[HSEsol, of the electrons alone, at long wavelengths] ZnAl3As3S (Pmn2_1): optical anisotropy Δn = 0.067, n = 2.754
[r²SCAN] CuAlOTe (P4/nmm): mean atomic volume = 15.8 A^3/atom
[GW (G0W0@r2SCAN)] gallium nitride (GaN) (P6_3mc): calculated band gap Eg = 2.21 eV; vs experimental value: GaN (2H, P63mc): band gap = 3.39 eV (direct)
[HSE] AcZnAsO (R-3m): calculated band gap Eg = 1.43 eV
[ensemble Monte Carlo (on r2SCAN's valleys corrected by HSE06)] ordered MgTe0.75Se0.25 (P-4m2): mean electron velocity over the first 50 nm of travel (E = 100 kV/cm) = 1.64 10⁷ cm/s, electron drift velocity at 100 kV/cm = 1.41 10⁷ cm/s
[GGA-PBEsol] Ru2Ir2BeSi2 (Pnma): shear modulus G = 135 GPa, elastic modulus = 350 GPa
[r²SCAN] neodymium tungsten oxide (Nd6WO12) (R-3), temperature: 300: κL,c(300 K) from DFT (r2SCAN) + phonon BTE = 4.51 W/(m·K)
[r2SCAN+U] BaCo(SO4)2 (R-3): calculated smallest valence-to-conduction band separation at the same k-point = 3.87 eV
[r²SCAN] BeAl2SiO6 (P42/nmc), temperature: 300: κL,c(300 K) from DFT (r2SCAN) + phonon BTE = 25.24 W/(m·K)
[HSE] CaTi2O5 (Pmmn): calculated smallest valence-to-conduction band separation at the same k-point = 4.83 eV
[Boltzmann equation in PET-MAD, on a structure that the potential relaxed and DFT didn't] BaSrCu12O8 (P21), temperature: 300: average phonon thermal conductivity at room temperature from Boltzmann transport with an ML potential = 0.60 W/(m·K), lattice thermal conductivity along the most conductive direction at room temperature from the Boltzmann transport equation with a machine-learned potential = 0.65 W/(m·K), smallest principal value of the MLIP-based BTE lattice thermal conductivity tensor at room temperature = 0.51 W/(m·K), ratio of maximum to minimum directional lattice thermal conductivity at room temperature from the Boltzmann transport equation with a machine learning interatomic potential = 1.27, mean phonon thermal conductivity κph at room temperature for isotopically pure material (Boltzmann transport, machine-learned force field) = 0.60 W/(m·K), average phonon linewidth-to-frequency ratio at room temperature from the Boltzmann transport equation with a machine-learned interatomic potential = 5.52 %
[HSE] Sr3TeO6 (I4_1/a): magnetic moment = 0.00 Bohr magnetons per atom
[r²SCAN] chromium rhodium oxide (CrRh3O6) (R-3): largest local moment = 2.36 μ_B, magnetisation μ0M = 0.00 T, magnetic energy difference ΔE = E_other − EFM (lowest-energy other order) = -4 meV per magnetic atom
[HSE] Be4SiAs2Se3 (I-4m2): calculated smallest valence-to-conduction band separation at the same k-point = 2.23 eV, calculated energy gap including spin-orbit interaction = 2.08 eV
[r²SCAN] Y2W3O12 (P-1): shear modulus G = 34 GPa, elastic modulus = 88 GPa
[HSE] Ti5O9(SO4) (P-1): calculated smallest valence-to-conduction band separation at the same k-point = 4.30 eV, calculated density = 3.61 g cm⁻³, formation energy with respect to competing phases = 71 meV/atom